DFT results

HSE06-D3(BJ)//r2SCAN+rVV10 with a ωB97M-V cluster correction run on Si(111) with a monolayer of H (one on each outermost Si atom), etch step (*Si)SiH2(OH) + HCl(g) → *SiH + SiH2Cl(OH)(g) (HCl breaking the last Si-Si back bond), simulation cell of 1.15 nm² (remark: r2SCAN+rVV10 missed its lab check on barriers) finished: forward barrier from the adsorbed state = 1.61 eV, saddle-point energy relative to the separated-reactant asymptote = 1.31 eV, reverse activation barrier with respect to the adsorbed final state = 2.38 eV
harmonic transition-state theory on RPBE//rev-vdW-DF2 run on the reaction Co(PF3)3* → Co(PF3)2* + PF3* on Co/Si-terminated CoSi(100) (remark: no saddle, as the path falls straight to the products) finished: decadic logarithm of the forward rate coefficient in s⁻¹ at 200 °C = 12.6, decadic logarithm of the forward rate coefficient in s⁻¹ at 300 °C = 12.6, decadic logarithm of the forward rate coefficient in s⁻¹ at 400 °C = 12.6
ωB97M-V/SMD//B3LYP-D4 with no outer waters run on aqueous [SbCl2(OH)2]⁻, seesaw, singlet finished: lowest Wiberg index of any antimony–chlorine bond = 0.42, highest Wiberg bond index (WBI) between Sb and Cl = 0.53, WBI(Sb–OH) = 0.68
harmonic transition-state theory on RPBE//rev-vdW-DF2 run on Mo(NH3)(PF3)* → Mo(PF3)* + NH3* on the Mo/N-terminated β-Mo2N(001) surface finished: decadic logarithm of the forward rate coefficient in s⁻¹ at 200 °C = 8.5, decadic logarithm of the forward rate coefficient in s⁻¹ at 300 °C = 9.2, decadic logarithm of the forward rate coefficient in s⁻¹ at 400 °C = 9.7
PBE0-D3(BJ)//ωB97X-D3(BJ) run on gas-phase ion-pair process e⁻ + BCl2(NCO) → BCl2⁺ + NCO⁻ + e⁻ (remark: not checked against measurements) finished: minimum energy thermochemically required for the reaction at 0 K = 9.65 eV
r2SCAN on HSE06 geometries run on monoclinic Ga2O3, F_O-C_O pair, charge 0, spin 1/2, on the O site with 3 Ga at a mean 1.91 Å and the O site with 3 Ga at a mean 1.87 Å, about C1 symmetry, nucleus: O with 3 Ga at 1.87 to 1.93 Å, 3.04 Å from the atom with the most spin (remark: this charge is never the stable one; in a test radical the isotropic part was over 25% off the all-electron value) finished: ¹⁷O isotropic hyperfine coupling constant = -6.27 MHz, ¹⁷O anisotropic HFCC A_aniso (A∥ = A_iso + 2A_aniso) = -2.43 MHz
r²SCAN run on amorphous InGaZnO4 (cooled at 3 K/ps), O atom (bonded to 1 In and 3 Zn; 2.70 Å from the defect) at interstitial H (charge -1; as H on metal; nearest metals Zn at 1.7 Å, Ga at 1.8 Å, Ga at 3.0 Å, Zn at 3.3 Å and Ga at 3.3 Å) (remark: such values missed their lab check; a learned potential made the glass; usually not the lowest form at this charge; includes a lasting rearrangement of the glass) finished: ¹⁷O quadrupolar coupling constant C_Q = -1.04 MHz, asymmetry ηQ of the quadrupole coupling tensor = 0.72
DD-PBE0 run on O-site F in amorphous In-Zn mixed oxide ([In]:[Zn] = 2:1), O site with d(O–Zn) = 2.09 Å and d(O–In) = 2.15, 2.17, 2.21 Å in the defect-free cell, εF at CBM, μ = ½E(F2) and ½E(O2) (remark: a learned potential made the glass; not checked against measurements; one site in one model) finished: E_f (q = +1) = -1.18 eV
binary-encounter-Bethe (BEB) theory on Hartree-Fock orbitals with an ωB97M-V threshold run on gaseous SiMe3(SMe), name: (methanethiolato)trimethylsilane (remark: not checked against measurements) finished: maximum total ionisation cross section by electron impact = 18.5 Å², electron energy at which the ionization cross section peaks = 69 eV
r²SCAN run on Ag at the Σ5 (310)[001] symmetric tilt grain boundary of Rh (fcc), substitutional at Rh site, 1.09 solute atoms/nm² finished: shortest silver-rhodium distance = 2.75 Å, Bader partial charge on the Ag solute = 0.13 e, extra boundary-normal displacement of the grains compared with the clean boundary (positive = expansion) = 0.02 Å
a collision-limit estimate on ωB97M(2)//PBE0-D3(BJ) with Lindemann falloff run on gas-phase reaction Al(N(CH3)2)2(CH3O) → Al(N(CH3)2)2 + CH3O (remark: not checked against measurements) finished: log10 of the upper limit to the rate constant in s⁻¹ at 300 °C in 100 Pa of N2 = -24.8
PBE0-D3(BJ)/SMD//B3LYP-D4 run on aqueous reaction of HF with [In(OH)3-NH2]⁻, a cluster representing InN in base, to break the In-N bond, explicit solvation by 3 further H2O, 1 mol dm⁻³ etchant, mechanism in which the metal first coordinates the new ligand (remark: this method missed its lab check; the change with temperature is unreliable; the metal has fewer neighbors than in many solids, so may react far more easily than its film; the metal may hold too few waters; ωB97M-V's barriers on metals are below measured ones) finished: log10(k_Eyring/s⁻¹) per bond at 80 °C with 1 mol/L etchant = 7.7
RPBE//rev-vdW-DF2 run on Zr(cyclo[CCHCHCHCH])(CH3)2Cp adsorbed on Si-terminated ZrSi2(021) (axes c < a < b) (remark: the same calculation in rev-vdW-DF2 missed its lab check) finished: formation energy with Zr(s), CH4(g) and H2(g) as reference states = 12.96 eV
transition-state theory on rev-vdW-DF2//r2SCAN+rVV10 run on bare Ru(0001) slab, reaction HfCl4 → HfCl3* + Cl* at a full inhibitor layer of ethanethiol (bound by EtSH → C2H5S* + ½ H2; 6.3 per nm²), 1.57 nm² slab cell, gas phase at 10 Pa (remark: not checked against measurements; a higher saddle may lie on the way; from a constrained structure, not a true saddle; the inhibitors move aside, over an unknown barrier; with estimated vibrations) finished: base-10 logarithm of the per-site net rate in s⁻¹ at 150 °C, assuming no competing reactions = -35.3, base-10 logarithm of the per-site net rate in s⁻¹ at 250 °C, assuming no competing reactions = -28.7, base-10 logarithm of the per-site net rate in s⁻¹ at 350 °C, assuming no competing reactions = -24.4
ωB97X-D3(BJ) run on gaseous InMe(OMe)⁻, singlet, anion of: methoxo(methyl)indium finished: ZPVE = 2.001 eV
transition-state theory on PBE0-D3(BJ) with Lindemann falloff run on the gas-phase reaction Co(acac)2 → Co(acac)(CH3) + CH3C(O)CHCO, acac: acetylacetonate (remark: the same calculation in ωB97M-V missed its lab check on main-group rates; the saddle lies below the separated products; a bond opens before this saddle, over an unknown barrier) finished: log10 of the upper limit to the rate constant in s⁻¹ at 300 °C in 100 Pa of N2 = -8.6